DFT results

Formula  Space group  Case  Functional  Remark  Result  experiment
ordered Zr0.5Ti0.5Si2(110) slab  #22  6.4 Å thick  PBE  -  workfunction 3.98 eV  -
Ti2Nb3HfC6(100) slab  #12  19.9 Å thick  LDA  doubtful: it includes the strain energy of another functional's geometry  γ_surf 1.97 J m-2  -
SnAgNi2(110) slab  #225  6.5 Å thick  BLYP  doubtful: it includes the strain energy of another functional's geometry  γ_surf 0.60 J m-2  -
ordered Cd0.75Hg0.25S0.5Se0.5(010) slab  #8  10.8 Å thick  PBE+D3  -  calculated direct gap E_g,dir 1.190 eV  -
orthorhombic PtSi(001) slab  -  11.8 Å thick  rev-vdW-DF2  doubtful: it includes the strain energy of another functional's geometry  γ_surf 1.73 J m-2  -
TlCl  #63  Se incorporated on the Cl sublattice (SeCl), 1 out of 12  LDA  doubtful: it includes the strain energy of another functional's geometry  energy of substitution 2.68 eV  -
SnSi4C3Ge2  #8  neutral C vacancy defect (VC) (site 1 of 3), calculated in a cell of 30 atoms  AM05  -  DOS near E_F (about ±0.4 eV) 0.201 states/eV per atom  -
InGaAl2N4  Cm  (010) surface, 6.5 Å film  PBEsol  -  ionization potential 5.64 eV  -
ordered Ta0.4Nb0.6N  #187  -  PBE  -  DOS near E_F (about ±0.4 eV) 0.100 states/eV per atom  -
Co6MoTi  #187  neutral Co vacancy defect (VCo) (site 1 of 2), calculated in a cell of 24 atoms  PBE  -  mean radial displacement of the defect's first coordination shell (positive outward) -0.021 Å; largest displacement of a host atom 0.114 Å  -
rock-salt PbSe(001) slab  #225  9.3 Å thick  LDA  -  calculated band gap E_g 0.60 eV  bulk PbSe (NaCl type, Fm-3m): band gap = 0.26 eV (at L)
NiFeP  #189  -  PBEsol  -  DOS near E_F (about ±0.4 eV) 0.624 states/eV per atom; spin polarisation of the electronic states near the Fermi level -52.84 %; largest on-site spin moment 1.257 μB  -
ilmenite NbLiO3  -  Pb incorporated on the Li sublattice (PbLi), 1 out of 8  MS2  doubtful: it includes the strain energy of another functional's geometry  energy of substitution 3.77 eV  -
Ta2NbV2C5  #71  -  SevenNet-l3i5 (machine-learned potential)  without LO-TO splitting  maximum zone-center phonon frequency (no LO-TO splitting) 670 cm-1  -
Sn5HfC6  #157  -  PBE  -  electron effective mass 0.21 m₀  -
NbWS3Te  #156  -  r²SCAN+D3(BJ)-ATM  doubtful  DOS near E_F (about ±0.4 eV) 0.457 states/eV per atom  -
LuNaS2  #166  K incorporated on the Na sublattice (KNa), 1 out of 7  PBE+D3  doubtful: it includes the strain energy of another functional's geometry  energy of substitution 0.30 eV  -
InScYN3(110) slab  #107  7.0 Å thick  r2SCAN  -  electron affinity 2.59 eV  -
InTi4C2Sb  #187  -  PET-MAD-S 1.6 (machine-learned potential)  -  C44 83.79 GPa; isotropic Poisson ratio (VRH) 0.226; longitudinal wave speed c_L in a polycrystal 6.185 km s⁻¹; polycrystalline transverse sound velocity 3.679 km s⁻¹; θ_D from the mean sound velocity 492.2 K  -
NiCo2RuSi8  #123  Au incorporated on the Co sublattice (AuCo), 1 out of 4  PBEsol  -  cell length c 5.438 Å; doped-site bond distance d_avg, averaged over the 8 nearest neighbours 2.533 Å; ΔV_atom/V_atom 4.297 %  -
lacunar spinel Ta4GaSe8(001) slab  -  10.3 Å thick  PBEsol  -  workfunction 4.52 eV  -
Nb3Na2KO9  #156  -  PBE  -  density 4.342 g/cm3; mean distance to the closest neighbouring atom 2.041 Å; lattice parameter along the a axis 5.664 Å; cell length c 6.990 Å; average distance between K and its 12 nearest neighbours 2.849 Å; average distance between Na and its 12 nearest neighbours 2.848 Å  -
GeSiN2O(010) slab  #9  8.4 Å thick  PBE+D3(BJ)  -  ionization potential 6.62 eV  -
Ti6CN5  P-1  F substituting for N (site 1 of 3), 1 in 10  r2SCAN  -  DOS near E_F (about ±0.4 eV) 0.406 states/eV per atom  -
Nb4C4N  Cm  -  PBE  -  DOS near E_F (about ±0.4 eV) 0.323 states/eV per atom; ΔE_mix vs. I4/m Nb4N5 and I4/m Nb4C5 -9.635 meV atom⁻¹  -
AlGa2As3(100) slab  #119  4.1 Å thick  HSEsol  -  calculated band gap E_g 2.32 eV  -
Hf2AuCuSi4  P-4m2  Ag substituting for Cu, 1 in 4  AM05  doubtful: it includes the strain energy of another functional's geometry  energy of substitution 0.81 eV  -
AlGa2NP2(010) slab  #8  5.5 Å thick  PBE0@PBE  -  calculated direct gap E_g,dir 2.445 eV  -
Co3Ge2(11-20) slab  #187  5.8 Å thick  PBEsol  -  DOS near E_F (about ±0.2 eV) 1.111 states/eV per atom; spin polarisation of the electronic states near the Fermi level -48.20 %; largest on-site spin moment 1.060 μB  -
In2AlSc3N6  #8  -  LDA  doubtful: it includes the strain energy of another functional's geometry  ΔE_mix vs. Cm ScInN2 and Cm ScAlN2 33.39 meV atom⁻¹  -
YCl3  #12  sheet, number of layers: 2  LDA (VWN)  doubtful  m_h* (harmonic average over directions) 4.385 m₀  -
TaVSe4  #187  -  PBE  -  DOS near E_F (about ±0.4 eV) 0.516 states/eV per atom; spin polarisation of the electronic states near the Fermi level -12.34 %; largest on-site spin moment 1.018 μB  -